DFT (PBE) gives Hf substituting for Y in YLuO3 (space group P3m1) (1 in 6) a unit cell dimension a of 3.613 Å, a unit-cell edge length c of 5.794 Å, an average distance from the dopant site to its 7 nearest neighbors of 2.178 Å and a relative change in volume per atom of -0.930 %.